Calculated properties

According to rev-vdW-DF2, migration of the N atom deeper into Ru at its (0001) surface (the most weakly bound atom of an adsorbed layer of 10.5 N atoms/nm² (6 per cell), with the others left on the surface, from its most stable site on the surface to that up to 2.15 Å deep) (remark: not checked against measurements; metastable, as a structure with two adatoms bonded lies lower) has an overall energy barrier without zero-point correction of 1.89 eV, a zero-point energy (ZPE) contribution to the activation barrier of -0.01 eV and a prefactor of the rate constant at 300 °C of 7.2e+12 s⁻¹.
According to r2SCAN with semicore states, an O atom (bonded to 1 Ga and 2 Zn at 1.80 to 1.93 Å) in amorphous In-Ga-Zn oxide (In:Ga:Zn = 1:3:6) (defect-free, quenched sample 4) (remark: such values missed their lab check; a learned potential made the glass) has an oxygen-17 quadrupolar coupling C_Q of 4.96 MHz.
At the DFT-HSE06 level, Y3Cu4Si4 (Immm) (r2SCAN structure, axes a < b < c) shows a Sharvin conductance per unit area through the (001) plane of 0.179 ×10¹⁵ S/m², a Sharvin conductance per unit area through the (100) plane of 0.297 ×10¹⁵ S/m², a Sharvin conductance per unit area through the (010) plane of 0.220 ×10¹⁵ S/m², a Sharvin conductance per unit area through the (110) plane of 0.294 ×10¹⁵ S/m², a Sharvin conductance per unit area through the (101) plane of 0.292 ×10¹⁵ S/m² and a Sharvin conductance per unit area through the (011) plane of 0.223 ×10¹⁵ S/m².
At the DFT-r2SCAN level, the 36 Zn atoms in amorphous Ga-Zn-O with Ga:Zn = 1:1 (defect-free, quenched sample 1) (remark: not checked against measurements; a learned potential made the glass) shows an initial-state contribution to the zinc 1s binding-energy shift, averaged over the 29 atoms bonded to 4 O and referenced to the average of all zinc atoms of 0.01 eV and an initial-state contribution to the zinc 1s binding-energy shift, averaged over the 7 atoms bonded to 5 O and referenced to the average of all zinc atoms of -0.05 eV.
According to optB88-vdW//rev-vdW-DF2, Ir(EtCp)(cod) adsorbed on Ir(111) precovered with 7.4 O per nm² (1.61 nm² cell, cod: 1,5-cyclooctadiene) (remark: the same calculation in rev-vdW-DF2 missed its lab check on clean surfaces; includes a transfer of charge that depends on the cell, and is probably overstated) has an adsorption energy ΔE_ads (exothermic negative) of -1.62 eV.
According to r2SCAN+rVV10, a zero-bias MIM junction of FE Hf0.5Zr0.5O2(001) (Pca2_1) with Mo(110) on both sides (8 cation planes thick, ordered alloy, bcc Mo strained to fit the film, abrupt single-domain model, polarization counted from cubic fluorite, with 1/2 O removed and 1/2 F added for each outermost cation at its top interface, at the bottom electrode) (remark: this method missed its lab check; includes any change in the interface's bonding) has a Δφ_Bn on switching P from pointing toward the electrode to pointing away from it of 0.23 eV, an electron barrier change ΔΦ_n upon switching, scaled to the thick-film limit (polarization away from the electrode minus toward it) of 0.23 eV and an effective screening length of the electrodes of 0.018 Å.
According to r2SCAN+rVV10, the C2H2/C54-TiSi2(001) adsorption system with a bare substrate (coverage 0.64 per nm², intact) (remark: the thin slab distorts; the surface is metastable, as it has a lower form) has a work function change upon adsorption of -0.01 eV.
At the r2SCAN ΔSCF level, an O atom (neighbours Zn at 1.87 Å (which has 4 O), Zn at 1.99 Å (5 O), In at 2.02 Å (5 O); 3.66 Å from the defect) at an O vacancy holding one H (charge -1; as H on metal; the missing O was bonded to 1 Ga and 2 Zn; nearest metals Zn at 1.8 Å, Zn at 2.5 Å, Ga at 2.7 Å, Zn at 3.4 Å and Ga at 3.8 Å) in amorphous InGaZnO4 of low density (5.53 g/cm³) (remark: not checked against measurements; a learned potential made the glass; metals trap two of the electrons, and in HSE06 such forms are almost never as stable as charge +1; without the cell's charged background, about 0.2 eV higher per unit of positive charge) shows a ΔBE(O 1s) relative to the O mean in the defect-free film of -1.02 eV.
At the HSE06 (partly with r2SCAN force constants) + T-matrix level, a substitutional In impurity in Ge (charge -1) (remark: not checked against measurements) shows a resonant frequency of phonon–defect scattering of 1.9 THz.
According to transition-state theory on r2SCAN+rVV10, the reaction Me* → CH2* + H* (ligand's decomposition on a metal; following CH4 → Me* + H) on clean molybdenum (110) surface (1.12 nm² cell) has a log10 of k in 1/s for the activated step at a temperature of 100 °C of 5.7, a log10 of k in 1/s for the activated step at a temperature of 200 °C of 7.3, a log10 of k in 1/s for the activated step at a temperature of 300 °C of 8.3 and a log10 of k in 1/s for the activated step at a temperature of 400 °C of 9.1.
According to r2SCAN on r2SCAN+rVV10 geometries, the reaction Si-H + H2 → Si-H + H2 of one molecule with one Si-H bond in a-SiN:H with 20 at.% H (Si44N62H26 model) (at one 1.48 Å bond picked for a low transition state, with the attacked Si bonded to 1 H and 3 N, and the leaving H to 1 Si) (remark: the same calculation in r2SCAN+rVV10 missed its lab check on reaction energies; the glass is a bond-switching model; an exchange, so it measures only a rearrangement of the glass) has an energy of reaction (referenced to the free gas and pristine glass, with the byproduct desorbed to the gas phase, negative when favorable) of 0.00 eV.
According to r2SCAN+rVV10, a free-standing (001) film of 6 cation layers cut from tetragonal (P42/nmc) ZrO2 (indexed on a 3.6 × 3.6 × 5.2 Å cell, with 4 H2O taken up on each face per 26 Å² cell) (remark: not checked against measurements; it may have no barrier to the lower form; only metastable) has an energy with respect to the bulk monoclinic (P21/c) phase and isolated H2O at 0 K of -185.0 meV per cation and a relative energy (vs. this slab's lowest-energy structure found) of 52 meV per cation.